Simulation summary

## TaSb<sub>2</sub>PO<sub>10</sub> (space group #69), at 8 gigapascals
SCAN results
calculated minimum direct band gap: 2.843 eV

## HgWF<sub>6</sub> (space group #166)
DFT-HSE06 results
calculated minimum direct band gap: 1.658 eV

## C<sub>22</sub>H<sub>19</sub>NOSe (space group #1)
HISS results
calculated minimum direct band gap: 3.521 eV

## MgO (space group Pm-3m), at 12 GPa
DFT-PBEsol results
calculated minimum direct band gap: 4.232 eV
experimental value: MgO (Fm-3m) at ambient pressure: band gap = 7.7 eV (direct, optical)

## cesium tribromide (CsBr<sub>3</sub>) (space group #166)
DFT-HSE06 results
calculated minimum direct band gap: 3.744 eV
elastic tensor component C<sub>11</sub>: 7.33 GPa
elastic tensor component C<sub>12</sub>: 5.48 GPa
elastic tensor component C<sub>13</sub>: 5.19 GPa
elastic tensor component C<sub>33</sub>: 9.47 GPa
elastic tensor component C<sub>44</sub>: 0.05 GPa

## Cd<sub>3</sub>Mg<sub>2</sub>Se<sub>4</sub>Te (space group #44)
GW (G0W0@HSE06) results
calculated minimum direct band gap: 2.147 eV

## AgIrS<sub>2</sub> (space group #164), at the lattice parameters of NaIrS<sub>2</sub>
HISS results
calculated minimum direct band gap: 2.257 eV
elastic tensor component C<sub>11</sub>: 195.4 GPa
elastic tensor component C<sub>12</sub>: 72.40 GPa
elastic tensor component C<sub>13</sub>: 69.09 GPa
elastic tensor component C<sub>33</sub>: 111.3 GPa
elastic tensor component C<sub>44</sub>: -3.70 GPa

## Cu<sub>3</sub>VSSe<sub>3</sub> (space group #160)
TASK results
calculated minimum direct band gap: 1.434 eV

## CsTlSnF6 (space group P312)
r2SCAN+D3(BJ) results
calculated minimum direct band gap: 5.498 eV

## Al5As4Sb (space group I-4), +2.25% uniaxial strain along [001]
vdW-DF2 results
calculated minimum direct band gap: 0.928 eV

## silver orthovanadate (Ag<sub>3</sub>VO<sub>4</sub>) (space group #215), at the lattice parameters of Ag<sub>3</sub>PO<sub>4</sub>
DFT-HSE06 results
calculated minimum direct band gap: 2.633 eV

## ZnHgTe<sub>2</sub> (space group #11)
DFT-HSE06 results
calculated minimum direct band gap: 1.238 eV

## C<sub>2</sub>H<sub>9</sub>N<sub>4</sub>Te<sub>4</sub>P (space group #9), at 2.5 gigapascals
HSE06+D3(BJ) results
calculated minimum direct band gap: 1.846 eV
hole eff. mass (directional harmonic avg.): 0.807 m₀

## Ba<sub>8</sub>Sn<sub>3</sub>GeP<sub>8</sub> (space group #1), (001) plane strained biaxially by -1.6%
DFT-HSE06 results
calculated minimum direct band gap: 0.858 eV

## Ba3As2Bi (space group P-62m)
B3PW91 results
calculated minimum direct band gap: 1.470 eV

## Cs<sub>2</sub>Cu<sub>2</sub>ZrTe<sub>4</sub> (space group #21), (001) plane strained biaxially by -2.25%
WC results
calculated minimum direct band gap: 1.614 eV